Calculated properties

compound & space group & theory & theoretical VBM–CBM gap [eV] & expt. \\
\hline
Mo2Pd & P-1 & r²SCAN & 0.00 & - \\
LuScAl2O6 & Pmc21 & HSE & 6.39 & - \\
Ba₃Ti₃O₆(BO₃)₂ & P6̄2m & HSE & 3.76 & - \\
V2W2O11 & P-1 & DD-r²SCANH with spin-orbit coupling & 2.77 & - \\
Cd₄AuAl(BF₄)₄F₁₂ & P1̄ & HSE & 3.34 & - \\
Sr2AuO2Cl & R-3m & HSE & 3.90 & - \\
Ca₃Eu₂C₃P₂ & Pnma & r²SCAN & 0.38 & - \\
La₂O₂Te & I4/mmm & HSEsol & 2.75 & - \\
Ba12TiO8(O2)6 & I4/mmm & HSE & 2.93 & - \\
K3AuO2 & Ibam & r²SCAN & 2.52 & - \\
MgBe₂S₃ & R3m & HSE & 3.55 & - \\
BaSrTcO₅ & Pnma & HSE & 1.23 & - \\
ordered Mg₀.₅Zn₀.₅O & P4/mmm & HSE & 3.49 & Mg0.5Zn0.5O (alloy): band gap = 4.5 eV (film) \\
RhZr₂Te₆ & C2/m & r²SCAN & 0.00 & - \\
NaTi₁₂B₆N₆S₆ & P6̄2m & r²SCAN & 0.00 & - \\
SnO(SO₄) & C2/c & r²SCAN & 3.18 & - \\